hybrid DFT (HSE06) run on monoclinic HfO2 (space group P21/c, monoclinic), interstitial nitrogen atom, charge 0, spin 1/2, about C1 symmetry, nucleus: O with 3 Hf at 2.04 to 2.11 Å, 3.18 Å from the atom with the most spin (remark: the sign means little, as η is near 1) finished: ¹⁷O nuclear quadrupole coupling e²Qq/h = 1.05 MHz, EFG asymmetry parameter η = 0.99
r2SCAN on HSE06 geometries run on zinc oxide (ZnO), cobalt substitutional on zinc, charge +1, spin 2, about Cs symmetry, nucleus: O with 1 Co at 1.89 Å and 3 Zn at 2.02 to 2.03 Å, 1.89 Å from the atom with the most spin, mean of 3 alike (remark: the sign means little, as η is near 1) finished: ¹⁷O nuclear quadrupole coupling e²Qq/h = 1.15 MHz
r2SCAN on HSE06 geometries run on sapphire (Al2O3), zirconium substitutional on aluminum, charge 0, spin 1/2, about C1 symmetry, nucleus: O with 3 Al at 1.82 to 1.94 Å and 1 Zr at 2.09 Å, 2.09 Å from the atom with the most spin finished: ¹⁷O nuclear quadrupole coupling e²Qq/h = -2.67 MHz, ∫(ρ↑ − ρ↓) dV over the atom's Voronoi cell = 0.063 electrons
r2SCAN on HSE06 geometries run on quartz (SiO2) (space group P3221, trigonal), interstitial hydrogen atom, charge 0, spin 1/2, about C2 symmetry, nucleus: O with 2 Si at 1.61 Å, 2.72 Å from the atom with the most spin, mean of 2 alike (remark: this charge is never the stable one) finished: ¹⁷O nuclear quadrupole coupling e²Qq/h = -5.24 MHz, ∫(ρ↑ − ρ↓) dV over the atom's Voronoi cell = 0.009 electrons
r2SCAN on HSE06 geometries run on rutile (TiO2), tungsten substitutional on titanium, charge +1, spin 1/2, about D2h symmetry, nucleus: O with 2 Ti at 1.96 to 2.00 Å and 1 W at 1.98 Å, 1.98 Å from the atom with the most spin, mean of 4 alike (remark: the sign means little, as η is near 1) finished: ¹⁷O nuclear quadrupole coupling e²Qq/h = -1.48 MHz
r2SCAN on HSE06 geometries run on Si2N2O (space group Cmc21, orthorhombic), complex of an oxygen vacancy and an oxygen vacancy, charge +1, spin 1/2, about Cs symmetry, nucleus: O with 2 Si at 1.63 to 1.64 Å, 3.61 Å from the atom with the most spin, mean of 2 alike (remark: this charge is never the stable one) finished: ¹⁷O nuclear quadrupole coupling e²Qq/h = -5.35 MHz, ∫(ρ↑ − ρ↓) dV over the atom's Voronoi cell = 0.003 electrons
r2SCAN on HSE06 geometries run on indium gallium zinc oxide (InGaZnO4) (space group P2/m, monoclinic), vanadium substitutional on gallium, Ga and Zn ordered in rows, charge +1, spin 1/2, about Cs symmetry, nucleus: O with 1 V at 1.92 Å and 3 In at 2.21 to 2.29 Å, 1.92 Å from the atom with the most spin finished: ¹⁷O nuclear quadrupole coupling e²Qq/h = -0.94 MHz, ∫(ρ↑ − ρ↓) dV over the atom's Voronoi cell = 0.022 electrons
PBEsol on HSE06 geometries run on monoclinic ZrO2, aluminum substitutional on zirconium, charge 0, spin 1/2, about C1 symmetry, nucleus: O with 3 Zr at 2.05 to 2.20 Å, 2.77 Å from the atom with the most spin (remark: a lower, rearranged state exists; the sign means little, as η is near 1) finished: ¹⁷O nuclear quadrupole coupling e²Qq/h = 0.96 MHz
r2SCAN on HSE06 geometries run on bixbyite In2O3 (space group Ia-3), Ca on In's site, charge +1, spin 1, on the In site with 6 O at a mean 2.18 Å, about Ci symmetry, nucleus: O with 2 In at 2.15 to 2.23 Å and 1 Ca at 2.37 Å, with the most spin, mean of 2 alike (remark: a lower, rearranged state exists) finished: ¹⁷O nuclear quadrupole coupling e²Qq/h = -10.9 MHz, ∫(ρ↑ − ρ↓) dV over the atom's Voronoi cell = 0.630 electrons
r2SCAN on HSE06 geometries run on cubic Y2O3 (space group Ia-3), vacancy of O, charge -1, spin 1/2, about C1 symmetry, nucleus: O with 4 Y at 2.24 to 2.30 Å, 4.32 Å from the atom with the most spin finished: ¹⁷O nuclear quadrupole coupling e²Qq/h = -0.91 MHz, ∫(ρ↑ − ρ↓) dV over the atom's Voronoi cell = 0.038 electrons
r2SCAN on HSE06 geometries run on HfZrO4 (space group Pc), vacancy of O next to a vacancy of Zr, polar orthorhombic phase, Hf and Zr in alternate (001) planes, charge -3, spin 1/2, on the O site with 1 Hf and 2 Zr at a mean 2.11 Å, about C1 symmetry, nucleus: O with 2 Hf at 2.13 to 2.22 Å and 2 Zr at 2.13 to 2.26 Å, 5.59 Å from the atom with the most spin finished: ¹⁷O nuclear quadrupole coupling e²Qq/h = -1.44 MHz, ∫(ρ↑ − ρ↓) dV over the atom's Voronoi cell = 0.011 electrons